Simulation summary

* ZrMnNiAl5 (space group I4mm, #107): DFT-r2SCAN interband contribution to ε2 at 0.5 eV 30, interband contribution to ε2 at 0.75 eV 29, interband contribution to ε2 at 1 eV 35, interband contribution to ε2 at 1.25 eV 32, interband contribution to ε2 at 1.5 eV 27, interband contribution to ε2 at 2 eV 22
* Cs2MnNpO6 (space group I4/mmm, #139): r2SCAN+U net magnetization 0.0 Bohr magnetons per atom